Relaxed structures from a DFT study of the reaction Si-CH3 + H2S → Si-SH + CH4 of one molecule with one Si-CH3 bond in organosilicate glass (SiCOH) with one methyl group to each Si (modelled as Si22C22O33H66)

They can include metastable forms, forms that only their symmetry keeps from distorting, and reference structures, such as a clean host or a free molecule. Many lattices were held, and may come from another functional. Learned potentials proposed many of the starting structures, and made any amorphous part.

A cell of the film with the gas or its products, at a minimum along the reaction's path (22 C, 68 H, 33 O, 1 S and 22 Si atoms), relaxed in r2SCAN+rVV10:
146
Lattice="11.7805 -0.0868 0.4694 -0.0951 12.0112 -0.5051 0.4679 -0.5009 11.1745" pbc="T T T"
O 0.908 5.555 0.139
O 0.722 10.623 0.228
C 10.375 0.17 0.549
H 10.844 1.159 0.539
H 9.831 3.369 0.63
H 7.685 9.336 0.564
Si 2.304 10.711 0.618
Si 2.427 5.606 0.747
H 2.575 1.133 0.878
H 9.116 4.958 0.928
C 8.549 8.825 1.001
H 7.109 11.711 0.995
O 6.949 2.588 1.12
O 2.771 7.153 1.076
H 5.442 8.744 1.175
C 9.408 4.017 1.406
H 10.053 -0.039 1.575
C 2.928 0.394 1.604
H 4.021 0.438 1.585
H 8.173 7.961 1.559
H 9.018 9.513 1.707
O 2.576 9.673 1.835
H 2.439 3.484 2.013
C 6.645 11.804 1.982
H 0.635 1.606 2.073
H 10.2 4.249 2.12
C 5.105 8.332 2.132
Si 7.965 3.216 2.224
C 2.617 4.54 2.238
H 5.538 7.33 2.239
Si 3.26 8.232 2.205
H 6.296 10.82 2.302
H 5.875 0.452 2.376
H 2.592 0.688 2.601
H 3.654 4.62 2.588
H 0.274 3.159 2.848
H 5.508 8.953 2.939
H 11.12 9.132 2.894
H 10.749 1.939 2.965
H 1.954 4.829 3.059
O 8.418 1.992 3.201
C 11.79 2.011 3.287
S 6.911 4.682 3.387
O 9.109 11.567 3.374
H 11.339 5.82 3.577
Si 7.91 0.52 3.695
H 9.676 8.479 3.692
H 9.586 6.043 3.788
C 10.555 9.113 3.833
H 1.599 7.617 3.943
C 2.689 7.718 3.888
H 3.232 11.084 4.091
H 3.134 6.756 4.162
C 10.502 5.704 4.272
H 4.508 0.374 4.406
H 6.619 3.84 4.397
Si 10.139 10.81 4.392
H 10.385 4.652 4.55
O 11.511 11.676 4.451
H 3.001 8.446 4.646
H 11.183 8.639 4.593
H 7.407 8.694 4.853
Si 11.926 1.266 4.956
H 3.973 4.802 5.039
C 3.911 -0.175 5.141
O 7.177 0.702 5.136
O 1.631 1.531 5.107
H 10.688 6.296 5.169
H 0.66 4.623 5.29
H 1.205 9.775 5.336
H 6.516 10.161 5.292
H 4.505 11.321 5.314
C 7.047 9.293 5.699
O 10.826 2.001 5.892
H 5.35 5.489 5.92
O 9.451 10.802 5.878
C 4.396 4.961 6.036
Si 2.788 0.938 6.082
H 7.868 6.308 6.18
O 6.105 2.788 6.338
C 1.017 4.805 6.308
H 1.617 5.72 6.288
H 6.328 8.68 6.251
C 0.894 9.59 6.368
Si 7.056 1.494 6.532
H 1.663 3.968 6.586
H 3.72 5.609 6.597
H 1.025 8.525 6.579
O 3.54 2.25 6.667
Si 8.46 9.848 6.753
Si 4.685 3.367 6.907
H 11.604 9.72 6.906
O 8.483 1.98 7.07
O 2.123 0.135 7.333
Si 10.065 2.238 7.3
C 7.925 6.128 7.26
O 9.34 8.598 7.286
H 8.109 5.06 7.4
Si 1.816 10.684 7.52
O 6.356 0.509 7.615
O 10.225 3.813 7.67
H 6.957 6.372 7.704
O 10.738 6.403 7.689
H 5.016 7.703 7.806
Si 11.382 4.921 7.927
O 3.276 10.051 7.887
Si 9.3 7.122 7.975
O 7.937 10.703 8.044
H 10.595 0.126 8.427
O 4.78 3.625 8.504
H 1.282 7.604 8.509
C 10.703 1.19 8.658
C 5.179 8.097 8.813
H 11.76 1.385 8.865
H 7.386 3.67 8.863
H 2.631 6.507 8.875
O 0.993 10.93 8.899
Si 6.833 -0.29 8.951
H 6.259 8.18 8.981
O 5.478 10.924 9.038
Si 4.364 9.736 9.056
H 1.9 2.816 9.185
C 1.792 7.062 9.31
H 2.733 1.277 9.443
O 11.843 4.765 9.488
H 4.792 7.359 9.524
H 10.135 1.391 9.572
O 9.177 7.31 9.588
C 2.596 2.284 9.843
C 7.712 3.617 9.904
H 8.805 3.584 9.909
Si 4.183 3.208 9.962
H 2.201 7.792 10.012
O 7.372 0.757 10.056
Si 0.624 5.901 10.14
O 11.076 9.034 10.282
H 7.4 4.551 10.389
O 3.65 9.749 10.505
Si 6.94 2.177 10.747
O 5.316 2.31 10.717
Si 11.918 10.374 10.667
H 2.106 2.209 10.821
O 3.946 4.602 10.776
Si 10.136 7.812 10.813
H 9.958 -0.301 11.081
O 11.131 6.597 11.264

A cell of the film after the reaction, with the volatile product taken out (21 C, 64 H, 33 O, 1 S and 22 Si atoms), relaxed in r2SCAN+rVV10:
141
Lattice="11.7805 -0.0868 0.4694 -0.0951 12.0112 -0.5051 0.4679 -0.5009 11.1745" pbc="T T T"
O 0.922 5.487 -0.01
O 0.688 10.677 0.254
C 10.292 0.123 0.508
H 10.741 1.121 0.516
Si 2.272 10.731 0.642
Si 2.399 5.589 0.684
H 7.74 9.231 0.688
H 5.335 8.811 0.891
H 2.659 1.153 0.955
H 10.082 3.446 0.954
H 7.133 11.667 1.033
H 9.221 4.983 1.1
O 2.663 7.143 1.053
C 8.621 8.697 1.058
O 7.087 2.62 1.171
H 9.935 -0.094 1.521
C 9.518 4.081 1.647
H 8.265 7.814 1.6
C 2.944 0.383 1.677
H 4.038 0.363 1.699
H 5.523 7.307 1.808
C 5.1 8.319 1.841
H 9.131 9.353 1.764
O 2.541 9.658 1.831
H 2.387 3.468 1.962
C 6.646 11.816 2.002
H 0.598 1.411 2.066
Si 3.272 8.223 2.121
C 2.56 4.525 2.181
Si 8.041 3.225 2.341
H 6.223 10.865 2.333
H 5.926 0.516 2.354
H 10.195 4.396 2.445
H 3.59 4.61 2.55
H 5.61 8.859 2.646
H 2.59 0.677 2.667
H 0.294 3.015 2.759
H 10.729 1.825 2.931
H 1.885 4.822 2.989
H 11.092 8.998 3.04
C 11.771 1.879 3.252
O 8.443 1.963 3.292
O 9.095 11.5 3.4
S 6.98 4.692 3.495
Si 7.915 0.485 3.74
H 9.612 8.406 3.823
C 2.876 7.721 3.857
H 1.799 7.589 4.003
C 10.502 9.026 3.963
H 3.374 6.78 4.114
H 3.253 11.115 4.146
H 6.51 3.815 4.404
Si 10.11 10.758 4.447
H 4.496 0.437 4.479
O 11.493 11.609 4.491
H 3.222 8.478 4.571
H 11.101 8.57 4.759
H 7.322 8.761 4.871
Si 11.882 1.206 4.952
H 0.322 4.892 5.003
O 1.574 1.526 5.118
H 3.955 4.82 5.094
C 3.898 -0.123 5.203
O 7.175 0.642 5.182
H 1.227 9.779 5.334
H 6.449 10.236 5.312
H 4.488 11.396 5.395
C 6.965 9.36 5.718
O 10.752 1.946 5.849
O 9.407 10.815 5.924
H 1.472 4.04 6.045
C 0.845 4.932 5.966
H 1.49 5.816 5.953
Si 2.726 0.963 6.117
C 4.324 4.964 6.114
H 5.251 5.545 6.064
O 6.009 2.739 6.267
H 7.623 6.406 6.272
H 6.236 8.754 6.263
C 0.943 9.553 6.366
Si 7.013 1.498 6.537
H 1.16 8.499 6.555
O 3.438 2.29 6.723
H 3.585 5.551 6.665
Si 8.387 9.876 6.782
Si 4.643 3.35 6.931
H 11.64 9.598 6.92
O 8.422 2.049 7.06
O 2.045 0.15 7.349
Si 10.018 2.258 7.258
H 8.082 5.059 7.311
C 7.826 6.122 7.311
O 9.238 8.601 7.294
Si 1.797 10.691 7.531
O 10.213 3.838 7.575
O 10.66 6.432 7.642
O 6.332 0.555 7.669
Si 11.362 4.965 7.765
H 4.991 7.776 7.828
H 6.91 6.254 7.893
O 3.286 10.134 7.905
Si 9.222 7.125 7.976
O 7.889 10.727 8.085
H 10.533 0.169 8.441
O 4.861 3.559 8.525
H 1.313 7.647 8.465
C 10.66 1.238 8.638
H 11.726 1.423 8.809
C 5.196 8.187 8.821
H 7.534 3.729 8.934
H 2.697 6.602 8.851
H 6.281 8.287 8.937
O 0.952 10.898 8.9
Si 6.821 -0.233 9.007
Si 4.356 9.811 9.087
O 5.454 11.016 9.124
H 2.019 2.679 9.2
O 11.977 4.771 9.267
C 1.818 7.104 9.27
H 2.915 1.196 9.549
H 10.121 1.474 9.56
O 9.13 7.32 9.589
H 4.855 7.45 9.557
C 2.72 2.212 9.901
Si 4.268 3.205 10.001
H 8.936 3.613 10.002
C 7.843 3.663 9.979
Si 0.665 5.866 9.998
H 2.165 7.83 10.008
O 7.415 0.808 10.088
O 11.088 8.978 10.316
H 7.539 4.597 10.47
O 3.609 9.784 10.518
Si 11.883 10.353 10.674
Si 7.045 2.23 10.811
O 5.424 2.394 10.814
O 3.982 4.625 10.754
Si 10.143 7.742 10.799
H 2.209 2.154 10.868
H 9.9 -0.364 11.005
O 11.127 6.481 11.123

A cell of the film after the gas was taken out (22 C, 66 H, 33 O and 22 Si atoms), relaxed in r2SCAN+rVV10:
143
Lattice="11.7805 -0.0868 0.4694 -0.0951 12.0112 -0.5051 0.4679 -0.5009 11.1745" pbc="T T T"
O 1.065 5.489 0.034
O 0.842 10.694 0.301
C 10.447 0.147 0.553
H 10.891 1.147 0.564
Si 2.533 5.603 0.742
H 7.906 9.274 0.735
Si 2.426 10.749 0.681
H 5.467 8.849 0.91
H 2.794 1.171 0.982
H 10.218 3.509 1.13
O 2.777 7.158 1.116
C 8.784 8.735 1.106
H 7.245 11.647 1.103
O 7.191 2.666 1.234
H 9.312 5.021 1.233
H 10.089 -0.071 1.565
H 8.424 7.851 1.643
C 3.102 0.405 1.699
H 4.196 0.394 1.694
H 5.643 7.297 1.735
C 9.607 4.129 1.796
C 5.243 8.313 1.839
H 9.295 9.387 1.817
O 2.698 9.682 1.876
H 2.529 3.482 2.024
H 0.756 1.433 2.11
C 6.773 11.8 2.079
C 2.682 4.543 2.243
Si 3.418 8.242 2.16
H 6.057 0.508 2.439
Si 8.126 3.235 2.45
H 6.341 10.854 2.416
H 10.254 4.465 2.613
H 3.703 4.644 2.633
H 2.768 0.698 2.697
H 5.785 8.801 2.655
C 0.136 1.975 2.826
H 0.417 3.031 2.804
H 10.876 1.815 2.973
H 1.989 4.833 3.038
H 6.767 5.224 2.978
H 11.25 8.986 3.125
O 8.611 1.923 3.309
C 7.085 4.327 3.525
O 9.229 11.468 3.466
Si 8.063 0.473 3.796
H 6.188 3.798 3.862
C 3.051 7.758 3.907
H 9.761 8.41 3.898
C 10.656 9.022 4.045
H 1.974 7.643 4.072
H 3.535 6.81 4.165
H 3.41 11.138 4.192
H 7.628 4.648 4.421
H 4.662 0.453 4.533
Si 0.255 1.3 4.524
Si 10.265 10.76 4.512
O 11.646 11.616 4.528
H 3.42 8.514 4.61
H 11.244 8.562 4.846
H 7.482 8.855 4.904
H 4.062 4.805 5.115
H 0.525 4.925 5.067
O 7.328 0.655 5.239
O 1.729 1.537 5.156
C 4.056 -0.104 5.253
H 1.37 9.812 5.388
H 6.591 10.294 5.416
H 4.639 11.411 5.449
C 7.123 9.41 5.779
O 10.909 1.95 5.896
C 1.02 4.95 6.045
H 5.436 5.515 5.982
O 9.582 10.834 5.999
H 1.633 4.048 6.132
C 4.493 4.974 6.106
H 1.678 5.824 6.059
Si 2.883 0.987 6.161
H 6.41 8.77 6.307
O 6.173 2.751 6.353
H 7.67 6.507 6.392
C 1.113 9.568 6.423
Si 7.169 1.507 6.597
H 1.37 8.519 6.598
H 3.805 5.609 6.67
O 3.593 2.317 6.763
Si 8.549 9.903 6.85
Si 4.8 3.379 6.968
H 11.808 9.577 7
O 8.584 2.048 7.118
Si 10.178 2.268 7.306
H 8.245 5.089 7.278
O 9.384 8.611 7.346
O 2.199 0.176 7.395
C 7.959 6.139 7.383
O 10.363 3.855 7.598
Si 1.961 10.719 7.581
O 6.497 0.555 7.73
O 10.802 6.445 7.676
Si 11.507 4.981 7.814
H 5.149 7.801 7.857
H 7.081 6.189 8.032
Si 9.37 7.139 8.032
O 3.455 10.172 7.95
O 8.059 10.74 8.163
H 10.703 0.199 8.512
H 1.465 7.65 8.508
O 4.98 3.636 8.561
C 10.833 1.27 8.695
H 11.901 1.456 8.855
H 2.837 6.581 8.873
C 5.351 8.204 8.854
H 7.727 3.732 8.975
H 6.437 8.302 8.972
O 1.119 10.925 8.952
Si 6.986 -0.218 9.076
Si 4.517 9.83 9.134
H 2.159 2.72 9.242
O 5.622 11.026 9.197
O 12.09 4.788 9.328
C 1.972 7.098 9.305
H 3.064 1.238 9.572
H 10.303 1.52 9.618
O 9.296 7.331 9.645
H 5.008 7.462 9.583
C 2.865 2.251 9.935
Si 4.413 3.244 10.037
C 8.011 3.679 10.028
Si 0.809 5.878 10.05
H 2.341 7.817 10.038
H 9.103 3.631 10.08
O 7.576 0.827 10.154
O 11.246 9.005 10.352
H 7.697 4.62 10.5
O 3.758 9.785 10.559
Si 12.04 10.379 10.719
O 5.575 2.419 10.822
O 4.135 4.648 10.829
H 2.359 2.18 10.904
Si 7.197 2.256 10.863
Si 10.306 7.771 10.851
H 10.055 -0.342 11.051
O 11.293 6.517 11.191

A cell of the film with the gas or its products, at a minimum along the reaction's path (22 C, 68 H, 33 O, 1 S and 22 Si atoms), relaxed in r2SCAN+rVV10:
146
Lattice="11.0894 -0.0019 -0.0105 -0.0254 12.0279 0.3979 -0.02 0.3939 12.4046" pbc="T T T"
H 0.72 2.001 0.293
C 0.661 3.09 0.397
O 5.613 4.734 0.485
H 10.761 3.33 0.783
O 3.456 3.308 0.949
O 6.501 7.147 0.929
Si 6.753 8.772 0.961
H 6.148 1.731 1.069
H 4.4 9.516 1.115
O 3.944 6.685 1.167
Si 5.416 6.048 1.427
Si 1.983 3.658 1.535
Si 2.361 6.755 1.53
C 5.306 9.638 1.718
H 5.531 10.708 1.778
H 4.126 0.471 1.912
H 8.907 4.039 1.891
O 1.84 5.247 1.858
O 8.072 9.039 1.899
H 8.898 2.273 1.965
H 10.273 6.796 2.038
H 0.271 11.404 2.087
H 8.667 6.082 2.186
H 9.678 11.914 2.169
H 7.474 3.192 2.469
C 8.569 3.183 2.479
S 2.955 11.822 2.472
H 7.22 0.402 2.619
H 10.957 0.798 2.646
H 2.371 0.87 2.605
C 9.426 6.661 2.715
H 2.308 8.891 2.739
H 5.091 9.289 2.734
C 10.605 11.823 2.749
O 1.881 2.868 2.962
C 2.057 7.851 2.971
C 5.594 5.612 3.209
Si 8.754 8.304 3.18
H 1.015 7.83 3.305
H 4.914 4.787 3.457
H 6.606 5.308 3.49
C 6.734 0.441 3.601
H 6.099 1.331 3.637
H 9.775 6.085 3.572
O 9.994 9.215 3.687
H 5.327 6.465 3.841
H 2.687 7.544 3.815
H 6.061 11.59 4.081
Si 9.195 3.223 4.215
Si 10.302 10.726 4.196
O 10.795 3.485 4.275
O 7.628 8.208 4.357
Si 1.266 3.089 4.459
H 2.129 5.368 4.822
Si 8.022 0.435 4.92
O 8.877 1.811 4.935
O 8.468 4.424 5.033
O 9.013 11.233 5.043
O 1.386 1.671 5.241
O 0.494 10.632 5.191
H 3.898 12.056 5.185
C 2.21 4.405 5.338
H 4.479 1.603 5.37
H 3.272 4.137 5.383
H 10.282 7.202 5.512
C 4.004 0.664 5.675
H 0.016 5.663 5.78
H 4.885 8.015 5.829
Si 7.335 8.036 5.948
H 5.503 9.669 6.027
C 10.33 6.323 6.161
Si 8.724 5.414 6.298
O 7.472 6.461 6.35
H 1.522 8.026 6.258
C 5.639 8.627 6.336
O 7.345 0.22 6.376
Si 2.341 0.986 6.377
H 1.865 4.526 6.369
H 2.939 9.062 6.499
Si 0.859 10.331 6.747
O 8.452 8.866 6.778
H 4.647 12.208 6.79
C 1.931 8.843 6.861
H 10.649 6.657 7.153
O 1.624 11.646 7.319
H 5.444 8.567 7.412
O 2.473 2 7.642
O 8.712 4.513 7.646
O 10.602 10.128 7.62
H 4.374 4.769 7.802
H 3.171 6.066 7.825
H 1.996 8.496 7.897
Si 9.181 9.515 8.057
O 8.775 1.25 8.35
C 3.918 5.541 8.432
Si 7.646 12.156 8.365
H 5.641 1.34 8.602
H 4.702 6.255 8.7
O 8.254 10.678 8.691
C 6.106 0.393 8.901
O 0.158 1.953 8.896
Si 1.748 2.189 9.089
H 5.358 11.618 9.114
O 9.382 8.379 9.187
Si 8.851 4.747 9.252
Si 9.755 1.837 9.505
O 1.991 3.735 9.535
O 10.049 5.832 9.499
H 3.615 8.542 9.462
H 7.035 6.359 9.589
H 6.446 4.692 9.655
O 9.249 3.326 9.929
Si 3.143 4.805 9.931
H 6.288 0.433 9.979
C 7.265 5.351 9.955
Si 10.198 7.331 10.12
O 0.684 7.757 10.098
C 2.464 0.997 10.298
H 3.555 1.094 10.325
H 2.2 12.002 10.382
C 3.361 8.637 10.523
H 3.1 9.683 10.716
O 4.26 4.043 10.842
O 2.455 5.943 10.867
C 9.715 0.739 10.986
H 7.275 5.382 11.048
Si 2 7.499 11.017
H 4.255 8.396 11.109
H 7.82 9.245 11.123
H 6.147 9.808 11.062
H 9.903 11.728 11.109
H 2.092 1.135 11.318
H 8.725 0.764 11.458
H 10.443 1.047 11.741
C 7.06 9.808 11.668
H 7.409 10.844 11.73
H 6.674 2.472 11.827
H 0.728 3.931 11.807
C 9.586 7.324 11.844
H 8.517 7.11 11.917
H 5.24 1.456 12.089
Si 4.733 3.839 12.383
H 10.12 6.532 12.381
H 9.785 8.267 12.362
C 5.786 2.332 12.455
O 1.603 7.712 12.59

A cell of the film with the gas or its products, at a minimum along the reaction's path (22 C, 68 H, 33 O, 1 S and 22 Si atoms), relaxed in r2SCAN+rVV10:
146
Lattice="11.0894 -0.0019 -0.0105 -0.0254 12.0279 0.3979 -0.02 0.3939 12.4046" pbc="T T T"
H 6.391 2.091 0.077
C 0.257 3.229 0.112
H 10.312 3.556 0.237
Si 4.25 3.496 0.297
C 8.435 0.37 0.472
S 5.238 1.654 0.61
O 5.177 4.711 0.842
O 5.942 7.216 0.993
Si 6.159 8.851 1
H 9.189 11.648 1.002
H 3.775 9.511 1.135
O 2.887 3.39 1.152
H 8.106 0.735 1.444
O 3.425 6.593 1.369
Si 1.329 3.69 1.535
Si 1.823 6.729 1.583
Si 4.95 6.113 1.65
C 4.67 9.672 1.745
H 4.83 10.751 1.831
O 1.185 5.269 1.92
O 7.465 9.175 1.929
H 10.884 0.457 1.979
H 9.003 2.718 2.025
H 9.746 7.007 2.118
H 0.523 10.912 2.087
H 7.658 3.852 2.206
H 9.336 4.446 2.21
C 8.682 3.633 2.534
H 8.177 6.318 2.523
H 1.906 8.887 2.739
H 4.471 9.283 2.751
O 0.955 2.836 2.859
C 8.974 6.971 2.888
C 1.468 7.906 2.947
C 0.29 11.651 2.862
H 0.4 8.05 3.129
H 7.109 11.349 3.064
H 5.932 0.479 3.229
Si 8.283 8.635 3.225
H 1.227 12.046 3.264
C 5.232 5.89 3.454
O 9.474 9.684 3.519
H 6.25 5.577 3.704
H 4.548 5.131 3.849
H 9.403 6.508 3.78
H 1.916 7.54 3.878
H 5.04 6.826 3.991
C 6.616 11.744 3.954
Si 10.347 10.884 4.177
Si 8.77 3.339 4.351
H 6.053 10.921 4.4
Si 0.791 2.923 4.484
O 7.254 8.555 4.492
O 7.866 2.041 4.686
H 1.587 5.244 4.698
Si 7.846 0.423 4.754
H 4.279 1.257 4.763
O 10.314 3.139 4.819
H 2.896 4.07 4.934
H 3.656 11.64 4.914
O 9.341 11.947 4.875
O 1.261 1.497 5.101
C 1.843 4.283 5.154
O 8.159 4.566 5.22
C 3.861 0.383 5.275
O 0.219 10.257 5.332
H 10.547 6.404 5.586
Si 7.254 8.305 6.1
H 2.708 8.858 6.111
Si 2.315 0.837 6.152
H 1.756 4.378 6.24
O 7.412 6.726 6.436
H 4.602 12.045 6.362
Si 8.451 5.479 6.531
H 4.842 8.298 6.51
C 10.207 6.053 6.566
H 5.493 9.95 6.602
H 1.413 7.809 6.714
O 8.552 9.099 6.69
O 7.353 12.039 6.656
C 5.687 8.903 6.849
Si 0.802 10.181 6.84
H 10.863 5.234 6.878
C 1.952 8.746 6.894
O 1.577 11.562 7.227
O 2.691 1.906 7.328
H 10.339 6.869 7.279
O 9.102 1.23 7.848
O 8.106 4.624 7.88
H 2.463 8.665 7.854
H 5.737 8.816 7.941
O 10.686 10.003 7.912
H 3.852 6.373 8.079
Si 9.155 9.54 8.125
Si 7.813 12.228 8.198
H 6.071 1.772 8.413
O 0.376 2.313 8.426
H 5.125 5.198 8.421
Si 1.975 2.376 8.715
O 8.29 10.761 8.746
C 6.426 0.814 8.81
C 4.396 5.87 8.886
Si 10.057 1.805 9.038
O 2.355 3.929 9.03
O 9.048 8.285 9.137
H 5.564 12.135 9.182
Si 8.607 4.532 9.43
H 4.95 6.633 9.444
O 9.329 3.101 9.704
O 9.672 5.745 9.674
H 3.394 8.659 9.657
H 6.709 0.964 9.859
Si 3.203 4.96 9.953
C 2.541 1.288 10.091
O 0.304 7.702 10.105
H 10.899 11.685 10.104
C 10.354 0.431 10.235
H 3.628 1.364 10.197
Si 9.819 7.288 10.168
H 2.265 12.27 10.282
H 6.46 3.877 10.413
C 7.21 4.648 10.619
H 6.702 5.616 10.596
C 2.922 8.77 10.636
O 2.203 5.99 10.72
H 2.496 9.777 10.699
H 6.074 9.11 10.933
Si 1.642 7.494 10.994
H 9.392 11.998 10.958
H 10.915 0.725 11.124
H 2.105 1.564 11.056
O 3.94 4.096 11.124
H 3.71 8.691 11.392
H 7.537 9.934 11.467
H 5.987 10.786 11.48
H 0.604 4.069 11.586
H 7.58 4.5 11.641
C 6.468 9.819 11.67
H 8.055 7.293 11.888
C 9.139 7.44 11.864
H 8.798 1.597 12.281
H 9.364 8.413 12.313
H 0.22 2.535 12.391
H 9.591 6.67 12.497
O 1.197 7.624 12.561
H 7.543 12.331 12.762

A cell of the film after the reaction, with the volatile product taken out (21 C, 64 H, 33 O, 1 S and 22 Si atoms), relaxed in r2SCAN+rVV10:
141
Lattice="11.0894 -0.0019 -0.0105 -0.0254 12.0279 0.3979 -0.02 0.3939 12.4046" pbc="T T T"
Si 4.605 3.602 0.133
S 5.837 1.873 0.185
H 0.941 1.738 0.273
O 1.195 7.116 0.341
C 0.714 2.798 0.419
O 5.457 4.903 0.6
H 10.765 2.869 0.74
O 6.033 7.423 0.999
Si 6.218 9.055 1.134
O 3.407 3.326 1.183
O 3.564 6.607 1.278
Si 5.117 6.203 1.537
H 3.839 9.524 1.526
H 10.499 0.071 1.742
Si 1.857 3.491 1.676
Si 1.986 6.591 1.669
H 8.84 2.515 1.893
H 9.279 4.235 1.854
H 9.943 7.175 1.887
O 7.62 9.308 1.944
O 1.541 5.059 1.986
C 4.768 9.743 2.066
H 7.607 3.737 2.175
H 8.409 6.351 2.196
H 4.847 10.83 2.174
H 0.727 10.957 2.217
C 8.658 3.49 2.36
C 9.169 7.001 2.638
H 0.843 0.453 2.727
C 0.15 11.676 2.81
H 1.849 8.72 2.885
H 7.339 12.084 2.887
O 1.722 2.696 3.084
C 1.668 7.668 3.124
H 4.687 9.309 3.071
Si 8.42 8.593 3.166
C 5.373 5.803 3.316
H 5.997 0.656 3.436
H 9.619 6.465 3.477
H 0.645 7.585 3.5
H 4.762 4.933 3.587
H 6.412 5.574 3.57
O 9.595 9.573 3.671
H 5.063 6.642 3.949
H 2.348 7.401 3.942
C 6.857 12.042 3.87
H 6.523 11.011 4.026
Si 9.018 3.403 4.165
Si 10.437 10.84 4.23
O 10.619 3.323 4.426
O 7.339 8.351 4.368
Si 1.09 2.93 4.573
Si 8.032 0.529 4.811
O 8.264 2.131 4.812
O 8.451 4.725 4.921
H 1.994 5.197 4.911
O 9.454 11.842 5.041
H 3.701 11.944 5.002
H 4.289 1.517 5.093
O 0.461 10.28 5.283
O 1.217 1.515 5.36
C 3.89 0.568 5.47
H 3.093 3.962 5.543
C 2.039 4.247 5.453
H 10.253 7.396 5.566
H -0.005 5.847 5.767
Si 7.212 8.193 5.981
C 10.312 6.491 6.18
H 4.774 8.023 6.152
H 5.303 9.72 6.171
Si 8.704 5.588 6.274
Si 2.306 0.839 6.368
O 7.465 6.643 6.417
H 1.645 7.915 6.366
H 1.659 4.402 6.468
C 5.537 8.712 6.529
H 4.639 12.146 6.496
O 8.378 9.123 6.631
O 7.36 12.157 6.645
Si 0.808 10.169 6.868
H 10.638 6.788 7.181
C 1.801 8.644 7.165
H 2.869 8.879 7.208
O 1.665 11.473 7.328
O 8.684 4.574 7.545
O 2.553 1.831 7.638
H 5.468 8.716 7.623
O 10.528 10.161 7.736
H 3.027 6.086 7.895
H 4.391 4.966 8.02
Si 9.053 9.586 8.024
H 1.512 8.175 8.11
O 8.833 1.242 8.158
Si 7.622 12.205 8.246
H 5.66 1.537 8.27
C 3.771 5.671 8.584
C 6.081 0.623 8.706
O 8.134 10.724 8.72
O 0.217 1.823 8.84
H 4.415 6.49 8.918
O 9.117 8.318 9.013
H 5.305 11.86 9.003
Si 1.801 2.074 9.065
Si 8.746 4.663 9.171
Si 9.781 1.764 9.369
O 1.999 3.632 9.484
H 6.691 5.964 9.451
H 6.364 4.234 9.589
O 9.801 5.836 9.576
H 3.148 8.688 9.713
H 6.232 0.799 9.776
O 9.296 3.263 9.776
C 7.077 5.021 9.855
Si 2.936 4.847 10.002
Si 9.803 7.364 10.129
C 2.504 0.906 10.306
O 0.268 7.825 10.3
H 2.401 11.918 10.301
H 3.563 1.115 10.496
C 9.644 0.658 10.839
O 2.012 5.895 10.834
C 2.955 8.606 10.787
H 7.093 5.113 10.947
O 4.031 4.226 11.041
H 9.978 11.679 10.999
H 8.606 0.565 11.178
Si 1.585 7.434 11.163
H 2.717 9.607 11.162
H 1.977 0.931 11.263
H 3.875 8.273 11.279
H 7.205 9.87 11.299
H 5.446 10.086 11.274
H 7.808 7.371 11.561
H 10.233 1.042 11.677
C 8.886 7.473 11.71
H 6.775 2.827 11.828
H 0.775 3.703 11.86
C 6.349 10.236 11.875
H 6.471 11.317 12.007
H 9.066 8.424 12.222
H 9.205 6.67 12.379
